- non-crystalline Al2O3 with 7.2 surface OH groups per square nanometer, MoO2Cl2 adsorbed on a full inhibitor layer of iodoethane (bound by EtI + H* → C2H5* + HI; 4.5 per nm²), cell footprint 1.11 nm²: optB88-vdW//r2SCAN+rVV10 (remark: not checked against measurements; one patch of a glass that a learned potential made; the slab has a lower form) energy change on adsorption of the intact molecule (negative if bound) -1.04 eV
- amorphous SiO2 with 4.1 OH per nm², (diethylamino)trimethylsilane adsorbed, 1.45 nm² cell: optB88-vdW//r2SCAN+rVV10 (remark: not checked against measurements; one patch of a glass that a learned potential made; the slab has a lower form) energy change on adsorption of the intact molecule (negative if bound) -1.25 eV
- clean Cu(110), H2 adsorbed, cell footprint 1.08 nm²: RPBE//r2SCAN+rVV10 (remark: not checked against measurements) energy change on adsorption of the intact molecule (negative if bound) 0.19 eV
- bare Ru(0001), bis(ethylcyclopentadienyl)ruthenium adsorbed on a full inhibitor layer of benzotriazole (bound by benzotriazole → C6H5N3*; 1.9 per nm²), 1.57 nm² cell: rev-vdW-DF2//r2SCAN+rVV10 (remark: not checked against measurements) energy change on adsorption of the intact molecule (negative if bound) -0.95 eV
- clean C54-TiSi2(001) surface, tricarbonyl(cycloheptatriene)molybdenum adsorbed, cell footprint 1.57 nm²: RPBE//r2SCAN+rVV10 (remark: not checked against measurements; a lower, reacted state exists; includes a rearrangement of the surface; the adsorbed molecule has a nearly broken bond; the slab has a lower form) energy change on adsorption of the intact molecule (negative if bound) -0.58 eV
- clean W(110), (cyclopentadienyl)tris(dimethylamido)hafnium adsorbed on a full inhibitor layer of iodoethane (bound by EtI → C2H4* + I* + ½ H2; 2.7 per nm²), less one molecule per cell,, cell footprint 1.48 nm²: rev-vdW-DF2//r2SCAN+rVV10 (remark: not checked against measurements; the inhibitors move aside, over an unknown barrier; the reference layer relaxed to a lower form) energy change on adsorption of the intact molecule (negative if bound) -1.10 eV
- amorphous Si3N4 functionalized with fluorine at 4.3 atoms/nm² and NH at 4.3 groups/nm², MoF6 adsorbed, cell footprint 1.16 nm²: optB88-vdW//r2SCAN+rVV10 (remark: not checked against measurements; one patch of a glass that a learned potential made; the slab has a lower form) energy change on adsorption of the intact molecule (negative if bound) -0.48 eV
- clean TiN(100), RuO4 adsorbed on a full inhibitor layer of benzotriazole (bound by benzotriazole → C6H4N3* + ½ H2; 5.0 per nm²), less one molecule per cell,, cell footprint 1.78 nm²: optB88-vdW//r2SCAN+rVV10 (remark: not checked against measurements; it binds more strongly between the inhibitors; the adsorbed precursor is ionized, so this holds only at about one per cell) energy change on adsorption of the intact molecule (negative if bound) -0.71 eV